Simulation summary

At the LDA on PBEsol geometries level, non-crystalline V₃Si (rapidly cooled from the liquid state) (remark: a learned potential made the glass) shows a density of states at the Fermi level of 0.91 states/(eV atom) and an energy above the Pm-3n crystal of 0.267 eV/atom.
According to LDA on PBEsol geometries, antisite disorder in Ru2Si (space group Pnma) (long-range order parameter 0.74, where 1 is ordered and 0 random) has a density of states at the Fermi level of 0.68 states/(eV atom) and an energy above the perfect crystal of 0.105 eV/atom.
At the PBEsol on rescaled r2SCAN geometries level, a free-standing 0.78 nm diameter [100] nanowire of CoSi (space group P213) (20 atoms per repeat, as Co10Si10) (remark: functionals differ widely on its moments) shows a density of states at the Fermi level of 0.622 states/(eV atom).
According to PBEsol + non-self-consistent spin-orbit coupling on rescaled r2SCAN geometries, a freestanding 0.68-nm-thick (110)-oriented thin film of tetragonal moly disilicide (space group I4/mmm, tetragonal) (3-atomic-layer-thick film) has a density of states at the Fermi level of 0.517 states/(eV atom).
According to LDA on PBEsol geometries, randomly placed interstitial O atoms in NbSi2 (space group P6222) (3.2 per 100 lattice sites) has a density of states at the Fermi level of 0.38 states/(eV atom).
According to RPBE on rescaled r2SCAN geometries, a freestanding 4.97-nm-thick (111)-oriented thin film of cubic nickel disilicide (space group Fm3̄m, cubic) (48-atomic-layer slab, Si-terminated on both sides, unrelaxed spacing of 0.78 Å to the subsurface Ni layer) has a density of states at the Fermi level of 0.305 states/(eV atom).
According to RPBE on rescaled PBEsol geometries, a free-standing 0.85 nm diameter [0001] nanowire of Co (space group P63/mmc) (22 atoms per repeat) has a density of states at the Fermi level of 1.24 states/(eV atom).
According to PBEsol + non-self-consistent spin-orbit coupling, a freestanding 3.05-nm-thick (110)-oriented thin film of cubic platinum (space group Fm3̄m, cubic) (22-atomic-layer-thick film) has a density of states at the Fermi level of 1.80 states/(eV atom).